First-principles data

According to r2SCAN on r2SCAN+rVV10 geometries, a surface Ru atom (bonded to 9 Ru, and to Br and Ti of the adsorbate; 1.2 Å below the adsorbate-free surface's top heavy atom) beside intact adsorbed TiBr4 on (2×2)-O_hcp/Ru(0001) at θ_O = 0.25 (coverage = 0.99/nm2) (remark: partly dissociated, with a bond stretched by over 18%; at best metastable, as a reacted form is lower; a bond of the surface opens) has a net Bader charge of the ruthenium atom in the ground state of -0.01 e and a Bader charge of Ru with the core hole (hole charge included) of -0.29 e.